Computed values

According to r2SCAN, intermetallic Mg3Pd2 (space group R-3, #148) has a DOS at the Fermi level of 0.33 per eV per atom. According to r2SCAN, Hg(HF2)2 (space group Fddd, #70) has a formation enthalpy of -1.63 eV atom⁻¹. At the r2SCAN level, intermetallic Sc5Pt6Al (space group Immm, #71) shows a L* of 76, a CIELAB red-green coordinate a* of 4, a CIELAB b* of 32 and a C*ab of 32. According to r²SCAN+rVV10, Tl2CaUTe4 (space group P2/m) has an average Bader volume of Tl of 32.3 Å^3, an average Bader volume of Ca of 14.8 Å^3, an average Bader volume of U of 23.3 Å^3 and an average Bader volume of Te of 44.1 Å^3. At the r2SCAN level, AgInAs2O7 (space group C2/c, #15) shows an average Bader volume of Ag of 19.8 Å^3, an average Bader volume of In of 11.4 Å^3, an average Bader volume of As of 7.8 Å^3 and an average Bader volume of O of 14.6 Å^3. At the r2SCAN level, LuPb3 (space group Pm-3m) shows a calculated E_gap with SO coupling of 0.00 eV. According to HSE06, CsNH2 (space group P1) has a calculated bandgap energy of 3.11 eV. According to r²SCAN+rVV10, La2PS (space group R-3m, #166) has a volume-normalised absorption cross-section of a small spherical particle in water over 400–700 nm of 8.7 μm²/μm³ and a volume-normalised absorption cross-section of a small spherical particle in water over 700–1350 nm of 26 μm²/μm³. At the r²SCAN+U level, the barium dysprosium iron oxide BaDyFe2O5 (space group Pmma, #51) shows a distance between the nearest iron and oxygen atoms of 1.89 angstrom, a distance between the nearest dysprosium and oxygen atoms of 2.39 angstrom and a distance between the nearest barium and oxygen atoms of 2.78 angstrom. According to r2SCAN, intermetallic LaZn2Al5 (space group Immm, #71) has a wavelength at the reflectance minimum of 630 nm and a reflectance at the dip of 65 %. At the r2SCAN level, In2WO6 (space group P212121) shows a hole effective mass along a of 4.6 m_e, a hole mass along the b-axis of 7.9 m_e and an effective mass of holes in the c direction of 21 m_e. At the r2SCAN level, the gold tin phosphide Au3SnP7 (space group P21/m, #11) shows a P 3p electron count per atom (filled states) of 3.5 and a band center ε_3p − E_VBM of occupied P states of -5.15 eV.